| Formula | Case | Functional | Remark | Largest free energy barrier at 25 °C measured from the reactants or any preceding minimum [kJ mol⁻¹] | log10 k (Eyring, per bond, k in s⁻¹, 25 °C, 1 M etchant) |
|---|---|---|---|---|---|
| the aqueous oxidation of the Si-Si bond of SiH(SiH3)2-SiH3 (a cluster model of silicon) by ClO⁻ | 3 further explicit waters, etchant at 1 mol/L, one-step oxidation | LC-ωPBE-D3(BJ)/SMD//B3LYP-D4 | this method missed its lab check | 77.2 | -0.7 |